DFT results

Calculations on Ta2AsS10 (P21212) with HSE06 (remark: or more) yield a largest eigenvalue of the HSE06 hole effective mass tensor of 50 m0.

With HSE06, we obtain for Al3YN4 (No. 8) (remark: or more) a largest eigenvalue of the HSE06 hole effective mass tensor of 50 m0.